Simulation summary

MACE-MPA-0 (machine-learned potential) gives substitutional hafnium on the lanthanum site (Hf_La) in Cs2LaLuS4 (space group P-3m1) (on 1 of 4 sublattice sites) a substitution energy E_sub of 1.8 eV.
HSE06 predicts that Ni2RuW (space group I-4m2) has a calculated energy gap of 0.0 eV.